Compound	Space group	Functional	Result	lab value
Gd2Ni2Cu	Immm	DFT-r2SCAN	plasma frequency 3.78 eV; rms Fermi velocity ⟨v_F²⟩^(1/2) 3.69 ×10⁵ m/s; figure of merit ρ_0λ 13.8 ×10⁻¹⁶ Ω m²; ω_p,min 3.34 eV; max. plasma freq. 4.53 eV; ρ_0λ along the best axis 10.3 ×10⁻¹⁶ Ω m²	-
SnNi2SrSb	P4/nmm	DFT-r2SCAN	V/N 20.5 A^3/atom	-
In2MoHf5	I4/mmm	DFT-r2SCAN	plasma frequency 2.69 eV; rms Fermi velocity ⟨v_F²⟩^(1/2) 3.03 ×10⁵ m/s; figure of merit ρ_0λ 22.3 ×10⁻¹⁶ Ω m²; ω_p,min 2.36 eV; max. plasma freq. 2.83 eV; ρ_0λ along the best axis 20.4 ×10⁻¹⁶ Ω m²	-
Ga4PdIrSc2	Amm2	DFT-r2SCAN	Re(ε) at 633 nm -2.3; imaginary part of the relative permittivity at 633 nm 17	-
NiMgF6	R-3m	r2SCAN+U+rVV10	V/N 13.4 A^3/atom	-
AuAs2F12	P-1	r2SCAN+rVV10	principal component of the electric field gradient at the arsenic site -4.85 ×10²¹ V/m²; asymmetry parameter of the electric field gradient at As 0.96; magnitude of the As quadrupole coupling constant 36.5 MHz; highest-frequency As NQR line 20.9 MHz	-
Ti2Nb3Sn2	C2/m	DFT-r2SCAN	n(Ti 3d) per atom summed over filled states 2.9; band center ε_3d − E_F of occupied Ti states -1.34 eV; n(Nb 4d) per atom summed over filled states 4.3; band center ε_4d − E_F of occupied Nb states -1.87 eV; n(Sn 5s) per atom summed over filled states 1.3; band center ε_5s − E_F of occupied Sn states -8.21 eV	-
KO2	C2/c	r2SCAN shifted to the HSE06 gap	RI (long-wavelength limit) 1.48; clamped-ion dielectric permittivity ε(∞) 2.20; 589 nm refractive index 1.54; static electronic birefringence 0.244; birefringence Δn at 589 nm 0.371; direct absorption edge (α = 1 μm⁻¹) 2.83 eV	KO2 (α, tetragonal, I4/mmm): refractive index = 1.45